## A-La2O3, cobalt on the lanthanum site
r²SCAN results
unpaired electron count at charge +4: 4
unpaired electron count at charge +3: 3
unpaired electron count at charge +1: 5
unpaired electron count at charge 0: 4
unpaired electron count at charge -1: 3
unpaired electron count at charge -2: 2

## ordered Hf0.5Zr0.5O2 (space group P2_1), interstitial potassium, atomically ordered alloy
r²SCAN results
remark: a lower state may be missing
unpaired electron count at charge +1: 0.0
unpaired electron count at charge 0: 1

## ordered In0.5Al0.5P (space group P-4m2), cerium on the aluminum site
r²SCAN results
unpaired electron count at charge +1: 0.0
unpaired electron count at charge 0: 1
m_loc(Ce), q = 0, PAW-sphere projection: 0.95 Bohr magnetons

## zircon-type O4SiZr, interstitial gold
r²SCAN results
remark: the spin is unsure; a lower state may be missing
unpaired electron count at charge +4: 1
unpaired electron count at charge +3: 0.0
unpaired electron count at charge +2: 1
unpaired electron count at charge +1: 0.0
m_loc(Au), q = +4, PAW-sphere projection: 0.31 Bohr magnetons
m_loc(Au), q = +2, PAW-sphere projection: 0.43 Bohr magnetons

## ordered Ga0.875Al0.125As (space group F-43m), palladium on the aluminum site, atomically ordered alloy
r²SCAN results
remark: the spin is unsure
unpaired electron count at charge 0: 1
unpaired electron count at charge -1: 2
m_loc(Pd), q = 0, PAW-sphere projection: 0.27 Bohr magnetons
m_loc(Pd), q = -1, PAW-sphere projection: 0.60 Bohr magnetons

## 2H-MoTe2, strontium on the molybdenum site
r²SCAN+rVV10 results
remark: the spin is unsure
unpaired electron count at charge -2: 2
m_loc(Sr), q = -2, PAW-sphere projection: 0.04 Bohr magnetons

## Si2CN4 (space group Aea2), Li on C's site
r²SCAN results
unpaired electron count at charge +3: 0.0
unpaired electron count at charge +2: 1
unpaired electron count at charge +1: 0.0
unpaired electron count at charge 0: 1
unpaired electron count at charge -1: 0.0
unpaired electron count at charge -3: 0.0

## Al7BN8 (space group Cm), interstitial tungsten, atomically ordered alloy
r²SCAN results
remark: the spin is unsure; a lower state may be missing
unpaired electron count at charge -1: 1
unpaired electron count at charge -2: 2

## ordered Mg0.75Cd0.25Te (space group P-43m), interstitial arsenic, atomically ordered alloy
r²SCAN+rVV10 results
remark: the spin is unsure; a lower state may be missing; the guest may have taken a host atom's site
unpaired electron count at charge +3: 0.0

## alpha-Bi2Se3, rhenium on the bismuth site
r²SCAN+rVV10 results
remark: the spin is unsure
unpaired electron count at charge +2: 2
unpaired electron count at charge +1: 3
m_loc(Re), q = +2, PAW-sphere projection: 1.73 Bohr magnetons
m_loc(Re), q = +1, PAW-sphere projection: 2.25 Bohr magnetons

## ordered Ga0.25Al0.75P (space group P-43m), interstitial boron, atomically ordered alloy
r²SCAN results
remark: the spin is unsure; a lower state may be missing
unpaired electron count at charge +3: 0.0
unpaired electron count at charge +1: 0.0
unpaired electron count at charge 0: 1
unpaired electron count at charge -1: 0.0
m_loc(B), q = 0, PAW-sphere projection: 0.26 Bohr magnetons

## wurtzite BeO (space group P6_3mc), strontium on the beryllium site
r²SCAN results
unpaired electron count at charge +1: 1
unpaired electron count at charge 0: 0.0
unpaired electron count at charge -2: 0.0

## ferroelectric LiNbO3 (space group R3c), palladium on the lithium site
r²SCAN results
remark: the spin is unsure
unpaired electron count at charge +3: 0.0
unpaired electron count at charge +1: 2
unpaired electron count at charge -1: 0.0
m_loc(Pd), q = +1, PAW-sphere projection: 1.30 Bohr magnetons

## ordered AlSb0.75As0.25 (space group P-43m), iodine on the arsenic site, atomically ordered alloy
r²SCAN+rVV10 results
unpaired electron count at charge +2: 0.0
unpaired electron count at charge +1: 1
unpaired electron count at charge 0: 0.0
m_loc(I), q = +1, PAW-sphere projection: 0.00 Bohr magnetons

## sphalerite-type CdTe, cobalt on the cadmium site
r²SCAN+rVV10 results
unpaired electron count at charge 0: 3
unpaired electron count at charge -1: 2
m_loc(Co), q = 0, PAW-sphere projection: 2.38 Bohr magnetons
m_loc(Co), q = -1, PAW-sphere projection: 1.87 Bohr magnetons

## ordered Mg0.5Zn0.5Se (space group P-4m2), titanium on the magnesium site, atomically ordered alloy
r²SCAN+rVV10 results
remark: the spin is unsure
unpaired electron count at charge +2: 0.0
unpaired electron count at charge +1: 1
unpaired electron count at charge 0: 2
m_loc(Ti), q = +1, PAW-sphere projection: 0.92 Bohr magnetons
m_loc(Ti), q = 0, PAW-sphere projection: 1.62 Bohr magnetons

## MgZnO2 (space group Pmc21), Pt on Mg's site, an ordered alloy
r²SCAN results
remark: the spin is unsure
unpaired electron count at charge +3: 1
unpaired electron count at charge +2: 2
unpaired electron count at charge -1: 1
unpaired electron count at charge -2: 0.0
m_loc(Pt), q = +3, PAW-sphere projection: 0.43 Bohr magnetons
m_loc(Pt), q = +2, PAW-sphere projection: 0.99 Bohr magnetons

## tetragonal O3PbTi (space group P4mm), platinum on the titanium site
r²SCAN results
remark: the spin is unsure
unpaired electron count at charge +1: 1
unpaired electron count at charge 0: 0.0
unpaired electron count at charge -2: 0.0
unpaired electron count at charge -4: 0.0

## rhombohedral AlLaO3, interstitial ruthenium
r²SCAN results
remark: the spin is unsure; a lower state may be missing
unpaired electron count at charge +6: 2
unpaired electron count at charge +5: 1
unpaired electron count at charge +4: 0.0
unpaired electron count at charge +3: 3
unpaired electron count at charge +2: 2
unpaired electron count at charge +1: 1

## cubic O3Sc2, interstitial cobalt
r²SCAN results
remark: a lower state may be missing
unpaired electron count at charge -3: 0.0
m_loc(Co), q = +4, PAW-sphere projection: 0.93 Bohr magnetons
m_loc(Co), q = +2, PAW-sphere projection: 2.54 Bohr magnetons
m_loc(Co), q = +1, PAW-sphere projection: 1.88 Bohr magnetons
m_loc(Co), q = -2, PAW-sphere projection: -0.19 Bohr magnetons

## ordered GeSe0.25S0.75 (space group P-1), copper on the germanium site, ordered alloy, Wyckoff position 2i with 2 S and 1 Se neighbors at an average distance of 2.48 Å
r²SCAN+rVV10 results
unpaired electron count at charge 0: 1
unpaired electron count at charge -1: 0.0
unpaired electron count at charge -3: 0.0
m_loc(Cu), q = 0, PAW-sphere projection: 0.19 Bohr magnetons

## 2H-MoSe2 (space group P63/mmc), I on Se's site
r²SCAN+rVV10 results
remark: the spin is unsure
unpaired electron count at charge +1: 0.0
unpaired electron count at charge 0: 1
unpaired electron count at charge -1: 2
m_loc(I), q = 0, PAW-sphere projection: 0.04 Bohr magnetons
m_loc(I), q = -1, PAW-sphere projection: 0.07 Bohr magnetons

## ordered In0.75Al0.25As (space group P-43m), lithium on the aluminum site, atomically ordered alloy
r²SCAN+rVV10 results
unpaired electron count at charge -1: 1
unpaired electron count at charge -2: 0.0